According to RPBE on r²SCAN geometries, vacancy-mediated migration of Mn in AlOs in Pm-3m (Al sublattice, paired with V_Al, rich limits at the elemental references or the onset of spontaneous vacancy formation, other compounds not considered) (remark: the same calculation in r2SCAN missed its lab check; diffusion in real samples may be far faster) has an Os-rich activation energy for diffusion via equilibrium vacancies of 6.59 eV and an Al-rich activation energy for diffusion via equilibrium vacancies of 7.31 eV. At the ωB97M-V//ωB97X-D3(BJ) level, the gas-phase dissociative electron attachment e⁻ + Pd(MeCp)(allyl) → Pd(MeCp) + allyl⁻ (remark: not checked against measurements) shows a thermochemical threshold at 0 K of 2.33 eV. According to rev-vdW-DF2, SiClCH2CHCH2* dissociation to SiCH2CHCH2* and Cl* on NiSi(010) with mixed Ni/Si termination (indexed with b < a < c) has a d(Si–Cl) at the transition state for the bond being cleaved of 2.60 Å, a modulus of the imaginary harmonic frequency of the transition structure on a rigid slab of 65 1/cm, a net QTAIM charge on the adsorbate in the transition state of -1.41 e and a zero-point vibrational energy correction to the forward reaction barrier of -0.02 eV. At the RPBE//rev-vdW-DF2 level, the reaction Ru(dmpd)2* → Ru(dmpd)* + dmpd* on Ru(0001) (dmpd: 2,4-dimethylpentadienyl) (remark: the path may rise further; only an estimate, as no saddle converged) shows a transition-state level on the energy profile, with the gas-phase reactant as zero of 1.32 eV. At the PBEsol ΔSCF on r²SCAN geometries level, a Hf atom (bonded to 5 O at 2.08 to 2.18 Å and 1 W at 3.15 Å; 4.3 Å from the defect's centre; 3.0 Å into the monoclinic HfO2(010) from the electrode's outer plane) at N on O's site (1.5 Å outside the electrode's outer plane) in a stack of m-HfO2(010) sandwiched by W(110) electrodes (remark: atoms' shifts narrowly missed their lab check; one small model of the interface; atoms move off their sites; without the defect, a final state screened by an electron from the metal, up to 1 eV under the poorly screened one; a final state screened by an electron from the metal, up to 1 eV under the poorly screened one; the frozen core made Hf's shifts 21% too large in test molecules) shows a Hf 4f binding energy shift with respect to the same atom without the defect of -0.05 eV, a Hf 4f binding-energy shift excluding final-state screening, vs. the same atom with no defect of 0.33 eV and a final-state contribution to the Hf 4f core-level shift relative to the same atom without the defect of -0.38 eV. According to rev-vdW-DF2//r²SCAN+rVV10, the etch step (*Sb)2(*SbH)GaCl → the surface without it + GaCl(g) (GaCl leaving; once the site has reacted with 1 HCl) on clean (110) surface of GaSb (in-plane supercell area: 1.58 nm2) (remark: not checked against measurements; it's only for a move to another site; the saddle may be that of another motion) has an activation energy barrier of 1.44 eV, a reverse barrier height referenced to the adsorbed products of 0.75 eV and a highest overall barrier between any state and a later state, with the desorption step counted of 1.53 eV. According to r²SCAN+rVV10, the reaction 2 Sb (top layer) → Sb2(g) + a dimer vacancy (desorption of a group V dimer) at the two atoms of one dimer (bare Sb and bare Sb) on clean GaAs(001)-β2(2×4) (the dimer is a top one, 2.55 nm² cell) (remark: not checked against measurements) has an energy of reaction to the separated products of 3.87 eV. According to r²SCAN on HSE06 geometries, substitutional Ga on the Mg site next to substitutional Li on the Mg site in MgO (charge -1, spin 1/2, about C2v symmetry, nucleus: O with 5 Mg at 2.05 to 2.12 Å and 1 Ga at 2.18 Å, 2.18 Å from the atom with the most spin, mean of 2 alike) (remark: this charge is never the stable one) has a quadrupolar coupling constant χ of oxygen-17 of -1.17 MHz and a N↑ − N↓ in the atom's Voronoi cell of 0.074 electrons. According to DD-r²SCAN, a substitutional Mg impurity next to a vacancy in C in Fd-3m (charge-state-specific ground-state geometry) has a lowest principal value of the defect elastic dipole, q = -2, Fermi energy at the valence-band maximum (expansion positive) of 0.9 eV, a middle eigenvalue of the elastic dipole tensor, charge state -2, EF at the valence band maximum (positive for lattice expansion) of 27.6 eV and a P1 in the -2 charge state for EF = Ev (elastic dipole principal values ordered P1 ≥ P2 ≥ P3, positive for dilatation of the crystal) of 27.6 eV. According to r²SCAN with half a core hole, an O atom (neighbours Ga at 1.83 Å (which has 5 O), In at 2.10 Å (6 O), In at 2.15 Å (5 O)) in amorphous InGaZnO4 (cooled at 3 K/ps) (defect-free, quenched sample 7, 1 eV broadening, energy scale calibrated to ZnO's measured peak) (remark: such values missed their lab check; a learned potential made the glass) has an O K-edge absorption onset at a cross section of 0.25 Mb of 531.53 eV, an E_centroid (O K-edge XAS, 528–548 eV) of 538.90 eV, a location of the 1st of 2 maxima in the O K-edge absorption cross-section of 533.3 eV and an O K-edge photoabsorption peak location (no. 2 of 2) of 539.1 eV. According to r2SCAN, F trapped at a vacancy of Ta in Ta2C in P-3m1 (F next to 3 Ta) has a q_Bader(F) of -0.81 e and a F Bader volume of 10.4 Å^3. At the r²SCAN ΔSCF on r²SCAN+rVV10 geometries level, a surface O atom (bonded to H and Si, and to Zr of the adsorbate; donating an H bond to O; 0.1 Å above the adsorbate-free surface's top heavy atom) beside the adsorbed product of the step O-Zr(NMe2)3* + O3 → O-Zr(NMe2)2(NMeCH2-OOOH)* (earlier: Zr(NMe2)4 binds at O-H and loses NMe2 as HNMe2) on hydroxylated α-cristobalite SiO2(101) (single silanols, 4.9 OH/nm²) (surface concentration Γ = 0.61 nm⁻²) (remark: its lab check passed, but had no case like this; the product may have lower forms) shows a binding energy Eb of the oxygen 1s level with respect to the vacuum level of the surface without adsorbates (calibrated to one measured line) of 538.50 eV, an O 1s chemical shift referenced to the substrate's own O 1s line of 0.53 eV, an initial-state O 1s chemical shift referenced to the substrate signal of 0.59 eV and a final-state (screening) contribution to the O 1s binding energy shift from the substrate line of -0.06 eV.